- triclinic chromous hydrazine sulfate (space group P-1, no. 2): r²SCAN+rVV10 ΔE_hull 143 meV per atom, cohesive energy (E_coh) 3.93 eV atom⁻¹, density ρ 2.42 g/cc